Calculated properties

Calculations on LiZnI$_{7}$ [#1] with r2SCAN yield a formation energy per atom of -0.52 eV per atom.
When V2O5 (Pmmn) is measured, the formation enthalpy is -1551.3 kJ/mol (298 K). With r2SCAN, we obtain for gamma′-vanadia (treated as non-magnetic) a formation energy per atom of -2.46 eV per atom.